Simulation summary

KCo3Al6Si2 (P4mm) by DFT-r2SCAN → volume 15 Å³ per atom
NiSnSi2O6 (C2/c, #15) by r2SCAN+U → volume 12 Å³ per atom
Ca2Au3Sb (Pmm2, #25) by DFT-r2SCAN → volume 23 Å³ per atom
InHfS2 (R3m, #160) by DFT-r2SCAN → volume 24 Å³ per atom
W2As3 (C2/m, #12) by DFT-r2SCAN → volume 18 Å³ per atom
Ta12Nb12In7C12 (P-6m2, #187) by DFT-r2SCAN → volume 15 Å³ per atom
TlMo3Re3Te6Se2 (R3, #146) by r2SCAN+rVV10 → volume 24 Å³ per atom
CoZn3 (I4/mmm, #139) by r2SCAN+rVV10 → volume 12 Å³ per atom